RuH2Cl2···SiH3Cl product complex formed by gas-phase ligand exchange between RuHCl3 and SiH4, singlet | ωB97X-D3(BJ) | Ru-Cl bond length (bond that breaks during the reaction): 3.70 Å | ruthenium-chlorine bond order from Mayer analysis for the bond that the reaction breaks: 0.04 | Si-H bond length (bond that breaks during the reaction): 2.72 Å | silicon-hydrogen bond order from Mayer analysis for the bond that the reaction breaks: 0.00 | separation of the ruthenium and hydrogen atoms between which the reaction forms a bond: 1.58 Å | Ru-H MBO (bond formed on reaction): 0.61